| Crystal | Space group | Theory | Result |
|---|---|---|---|
| TaV3Ga2C2 | P3m1 | r2SCAN meta-GGA | shortest V–C distance 2.01 Å; shortest Ta–C distance 2.17 Å; shortest V–Ga distance 2.69 Å |
| Ca2ScRh5Ge2 | P4/mbm, no. 127 | r2SCAN meta-GGA | shortest Rh–Ge distance 2.44 Å; shortest Sc–Rh distance 2.80 Å; shortest Ca–Ge distance 2.87 Å |
| C12H12Br2CuN2O3 | P-1, no. 2 | r2SCAN+rVV10 | shortest Cu–O distance 1.90 Å |
| ordered BaIn1.5Ga0.5Al2 | P-4m2, no. 115 | r2SCAN meta-GGA | shortest In–Al distance 2.76 Å; shortest Ga–Al distance 2.77 Å; shortest Ba–In distance 3.62 Å |
| La3Mg2Au3In | Amm2, no. 38 | r2SCAN meta-GGA | shortest Mg–Au distance 2.78 Å; shortest Au–In distance 2.94 Å; shortest La–Au distance 3.15 Å |
| Cs3(B12Cl12)I | R-3m, no. 166 | r2SCAN meta-GGA | shortest B–B distance 1.78 Å; shortest B–Cl distance 1.78 Å; shortest Cs–Cl distance 3.75 Å; shortest I–Cl distance 4.31 Å |
| YGa5Al | P4/mmm, no. 123 | r2SCAN meta-GGA | shortest Ga–Al distance 2.62 Å; shortest Ga–Ga distance 2.75 Å; shortest Y–Ga distance 3.01 Å |
| thallium molybdenum purple bronze (TlMo6O17) | - | r2SCAN+U | shortest Mo–O distance 1.73 Å; shortest Tl–O distance 2.97 Å |
| ordered La3IrTe0.5Se1.5 | C2/m, no. 12 | r2SCAN+rVV10 | shortest La–Ir distance 2.82 Å; shortest La–Se distance 3.02 Å; shortest La–Te distance 3.18 Å |
| Sc2Ir2Ga3Ge | Cm, no. 8 | r2SCAN meta-GGA | shortest Ir–Ge distance 2.51 Å; shortest Ir–Ga distance 2.53 Å; shortest Sc–Ir distance 2.78 Å |
| Li4DySc3Se8 | R-3m, no. 166 | r2SCAN meta-GGA | shortest Sc–Se distance 2.72 Å; shortest Li–Se distance 2.73 Å; shortest Dy–Se distance 2.81 Å |
| TaRu3 | Pm-3m, no. 221 | r2SCAN meta-GGA | shortest Ta–Ru distance 2.74 Å |
| Zr2MnPd9 | P4/mmm, no. 123 | r2SCAN meta-GGA | shortest Zr–Pd distance 2.77 Å; shortest Mn–Pd distance 2.79 Å; shortest Pd–Pd distance 2.79 Å |
| Ca3Ag3In | C2/m, no. 12 | r2SCAN meta-GGA | shortest Ag–In distance 2.74 Å; shortest Ag–Ag distance 2.76 Å; shortest Ca–Ag distance 3.20 Å |
| KSnVO5 | C2/c | r2SCAN meta-GGA | shortest V–O distance 1.71 Å; shortest Sn–O distance 1.95 Å; shortest K–O distance 2.53 Å |
| Zr6Fe2N | P21/c | r2SCAN meta-GGA | shortest Zr–N distance 2.24 Å; shortest Zr–Fe distance 2.50 Å |
| MgPtZn | P-6m2, no. 187 | r2SCAN meta-GGA | shortest Pt–Zn distance 2.51 Å; shortest Mg–Mg distance 2.89 Å |
| Na4CoTeO6 | P2/c | r2SCAN+U | shortest Te–O distance 1.92 Å; shortest Co–O distance 2.09 Å; shortest Na–O distance 2.27 Å |
| ordered Cu2Sn0.5Ge0.5 | Cmcm, no. 63 | r2SCAN meta-GGA | shortest Cu–Cu distance 2.54 Å; shortest Cu–Ge distance 2.56 Å; shortest Cu–Sn distance 2.66 Å |
| BaGd2Si2S8 | Cc, no. 9 | r2SCAN meta-GGA | shortest Si–S distance 2.10 Å; shortest Gd–S distance 2.74 Å; shortest Ba–S distance 3.06 Å |
| Ba2PdGa3 | Pmm2 | r2SCAN meta-GGA | shortest Ga–Ga distance 2.54 Å; shortest Pd–Ga distance 2.57 Å; shortest Ba–Ga distance 3.53 Å; shortest Ba–Pd distance 3.53 Å |
| weberite lead antimonate | Ima2, no. 46 | r2SCAN meta-GGA | shortest Sb–O distance 1.93 Å; shortest Pb–O distance 2.39 Å |
| Ca(XeF2)4(AsF6)2 | P2_1, no. 4 | r2SCAN+rVV10 | shortest As–F distance 1.72 Å; shortest Xe–F distance 1.98 Å; shortest Ca–F distance 2.28 Å |
| KMnSe2 | P-1, no. 2 | r2SCAN+rVV10 | shortest Mn–Se distance 2.40 Å; shortest K–Se distance 3.31 Å |